hybrid DFT (HSE06) predicts that the (V_{Ga}–Sn_{Ga}) defect complex in hexagonal GaN (charge -1, spin 1/2, about C1 symmetry, nucleus: Ga with 4 N at 1.92 to 1.96 Å, 1.92 Å from the atom with the most spin, the lower in isotropic coupling's size of 2 such) has a CQ(⁶⁹Ga) of 13.7 MHz, a quadrupolar asymmetry parameter ηQ of 0.37, a spin density integrated over the atom's Voronoi cell of -0.005 electrons, a s-orbital spin population in the atom's PAW sphere of -0.006 electrons, a p-projected spin magnetization within the atom's PAW sphere of -0.011 electrons and a d-projected spin magnetization within the atom's PAW sphere of 0.009 electrons. PBEsol on HSE06 geometries predicts that the (V_{O}–V_{Ga}) defect complex in ZnGaInO4 (No. 10) (Ga and Zn ordered in rows, charge 0, spin 1/2, on the O site with 2 Ga and 2 Zn at a mean 1.99 Å, about C1 symmetry, nucleus: Ga with 5 O at 1.88 to 2.12 Å, 3.86 Å from the atom with the most spin) has a CQ(⁶⁹Ga) of 13.2 MHz and a spin density integrated over the atom's Voronoi cell of 0.001 electrons. hybrid DFT (HSE06) gives Mg on Ga's site in beta-Ga2O3 (C2/m) (charge +1, spin 1, on the Ga site with 6 O at a mean 2.00 Å, about C1 symmetry, nucleus: Ga with 4 O at 1.82 to 1.90 Å, 4.3 Å from the atom with the most spin, mean of 2 alike) (remark: the sign means little, as η is near 1) a CQ(⁶⁹Ga) of 26.6 MHz and a quadrupolar asymmetry parameter ηQ of 0.90.